Calculated properties

We ran r2SCAN meta-GGA on Al5PtZr (No. 123) and found that its minimum platinum–aluminum bond distance d_min is 2.53 angstrom, its shortest Al–Al bond length is 2.81 angstrom and its minimum zirconium–aluminum bond distance d_min is 2.89 angstrom.
When ordered Mg0.75Hg0.25O (No. 31) is calculated with r2SCAN meta-GGA, the minimum magnesium–oxygen bond distance d_min is 1.96 angstrom and the minimum mercury–oxygen bond distance d_min is 2.25 angstrom.
When FeCo3 (I4/mmm) is calculated with r2SCAN meta-GGA, the shortest Co–Co bond length is 2.50 angstrom and the minimum iron–cobalt bond distance d_min is 2.50 angstrom.
When GaPd5La2 (No. 107) is calculated with r2SCAN meta-GGA, the minimum palladium–gallium bond distance d_min is 2.47 angstrom and the minimum lanthanum–palladium bond distance d_min is 3.03 angstrom.